Simulation summary

| Compound | Space group | System | Theory | E_f [eV] |
|---|---|---|---|---|
| Sc2Ta2Ni2Pt3 | I4/mmm, No. 139 | neutral V_Ni, at the Ni-rich extreme | r²SCAN | 1.8 |
| Ba3Bi4O12 | Im-3m, No. 229 | neutral V_O, at the O-rich extreme | r²SCAN | 1.4 |
| ZnAl4As4Se | R3m | neutral Al vacancy, Al-rich | r²SCAN | 4.5 |
| KMgBi | Pnma, No. 62 | neutral V_Mg, at the Mg-rich extreme | r²SCAN | 2.1 |
| Sc4HfSiO4(AsO4)4 | Imma | neutral O vacancy, O-rich | r²SCAN | 2.5 |
| PdGa2 | Im-3m, No. 229 | neutral V_Pd, at the Pd-rich extreme | r²SCAN | -0.2 |
| Mo2GeC | P63/mmc, No. 194 | neutral V_Ge, at the Ge-rich extreme | r²SCAN | 1.0 |
| VBO4 | I41/amd, No. 141 | neutral v_V, at the V-rich extreme | r²SCAN | 13.8 |
| CaLu2Hf3N6 | C2/m, No. 12 | neutral V_N, at the N-rich extreme | r²SCAN | 4.6 |
| ThZr3S8 | P-3m1, No. 164 | neutral V_S, at the S-rich extreme | r2SCAN+D4 | 3.0 |
| ZnBe3Te4 | I-42m, No. 121 | neutral V_Zn, at the Zn-rich extreme | r2SCAN+rVV10 | 2.7 |
| Li3GeBO5 | Pna21, No. 33 | neutral V_Ge, at the Ge-rich extreme | r²SCAN | 8.6 |